{"formula": "Sc3Pd4Ag", "sg": "R-3m", "case": "La substitutional on Sc (La_Sc) (8-fold site), site fraction 1/12", "xc": "r2SCAN", "cell length a [Å]": 4.657, "lattice constant c [Å]": 22.58, "average distance from the dopant site to its 8 nearest neighbors [Å]": 2.909, "relative change in volume per atom [%]": 2.515}
{"formula": "Fe3Co4Ni5", "sg": "P2/m", "xc": "PBEsol", "cell length a [Å]": 4.932, "length of lattice vector b [Å]": 3.477, "lattice constant c [Å]": 7.766}
{"formula": "SrTiSb2", "sg": "R-3m", "xc": "r2SCAN", "cell length a [Å]": 4.191, "lattice constant c [Å]": 22.44, "crystal density [g/cm³]": 5.531, "average nearest-neighbor distance [Å]": 2.960, "shortest interatomic distance [Å]": 2.847}
{"formula": "Ag2Cr2O7", "sg": "P-1", "xc": "r2SCAN", "cell length a [Å]": 6.791, "length of lattice vector b [Å]": 6.983, "lattice constant c [Å]": 7.054}